Computed values

Calculations on a (001)-oriented surface of Fe2P2O7 (ferrous pyrophosphate) (P-1) with r2SCAN meta-GGA yield a valence band maximum below the vacuum level of 4.53 eV. Calculations on InZr3N2 (P63/mmc) with DFT (PBEsol) yield a V/N of 15.2 Å³ per atom. With r2SCAN meta-GGA, we obtain for the RhCoV6 (321) surface (Pm-3) an E_surf of 3.02 J/m². With r2SCAN+rVV10, we obtain for the In3Os (101) surface (P42/mnm) (remark: may be polar) an E_surf of 1.41 J/m². Calculations on Ga3Ru4Ta (I4/mmm) with r2SCAN+rVV10 yield a specific surface energy of the easiest face in its most favourable termination of 2.29 J/m² and a Φ (lowest-energy face, lowest-energy termination) of 4.77 eV. Calculations on Ge7TaTe16 (I-4) with r2SCAN+rVV10 yield a mass per unit volume of 5.59 g/cm^3, an energy above the convex hull of competing phases of 89 meV per atom and an E_coh of 3.21 eV atom⁻¹. Calculations on TaW7 (Im-3m) with r2SCAN+rVV10 yield a V/N of 16.0 Å³ per atom. Calculations on Co8P4O16BrF3 (P1) with r2SCAN+U yield a bulk modulus K of 126 GPa. With r2SCAN+rVV10, harmonic, we obtain for CdAg2GeTe3Se (Cm) a softest optical mode frequency at the Γ point (r2SCAN, negative for an unstable mode) of 23 1/cm, a frequency of the top phonon branch at Γ at the r2SCAN level, ignoring LO-TO splitting of 245 1/cm, a lowest phonon frequency at cell-doubling wave vectors from r2SCAN (negative values denote imaginary modes) of 13 1/cm, a max. imag. phonon freq. (r2SCAN, listed as negative, 0 if none) of 0 1/cm, a phonon cutoff frequency from r2SCAN of 252 1/cm and a mean vibrational frequency from the r²SCAN functional of 112 1/cm. With r2SCAN+rVV10, we obtain for IrNd2La (Pnma) a V/N of 30.0 Å³ per atom. Calculations on Cd2TeSe (I-42d) with r2SCAN meta-GGA yield a formation energy per atom of -0.66 eV atom⁻¹. With r2SCAN meta-GGA, we obtain for orthorhombic lead antimonate (Ima2) a mass per unit volume of 8.24 g/cm^3, an energy above the convex hull of competing phases of 4 meV per atom and an E_coh of 4.29 eV atom⁻¹. With HSE06 hybrid DFT, we obtain for Ba2FeNbO6 (barium iron niobate) (Fm-3m) a theoretical band gap Eg of 3.34 eV. With r2SCAN meta-GGA, we obtain for a (001)-oriented surface of BaSrTi2O6 (BST50) (P4/mmm) a NH3 adsorption energy at a metal or metalloid cation site of -1.06 eV. With r2SCAN meta-GGA, we obtain for the Ni3Nb3C (111) surface (Fd-3m) a ΔE_ads(COOH) at the r²SCAN level of -2.64 eV, a ΔE_ads(HCOO) at the r²SCAN level of -3.48 eV and a COOH adsorption energy minus HCOO adsorption energy with the r2SCAN meta-GGA functional of 0.834 eV. Calculations on Ti4Sr3BaO12 (R3m) with r2SCAN+rVV10 yield a total magnetic moment per atom of 0.00 μ_B/atom. With r2SCAN meta-GGA, we obtain for Ga3Fe10LaC (Fmm2) a total magnetic moment per atom of 0.00 μ_B/atom. With HSE06 hybrid DFT, we obtain for KSCN (potassium thiocyanate) (Pnma) a theoretical band gap Eg of 5.33 eV. Calculations on jimboite (manganese orthoborate) with r2SCAN+U (on a learned potential's structures, which DFT didn't relax again where its forces were small, with any size correction from that potential's own relaxations) yield a migration energy Em of Cu_i along the easiest route of 0.908 eV. With r2SCAN+rVV10, averaged at 300 K, we obtain for BaGeSi3O9 (P-6c2) a mean hole effective mass mh* of 2.86 m₀. With r2SCAN+rVV10, we obtain for BeTe (beryllium telluride) (P4/nmm) a formation energy per atom of -0.32 eV atom⁻¹. Calculations on GaNi5Fe2 (Fmmm) with r2SCAN meta-GGA yield a formation energy per atom of -0.17 eV atom⁻¹. Calculations on the (100) surface of Li4Cu3Ni3Te2O16 (C2) with r2SCAN meta-GGA yield an E_surf of 1.23 J/m². With HSE06+TS (on r2SCAN+rVV10's structures, with its gain from restacking), we obtain for CaSn2P2 (P63/mmc) (scheme: MBD-FI, parts: layers) an exfoliation energy per unit area (HSE06+TS-vdW) of 29.5 meV/Å^2.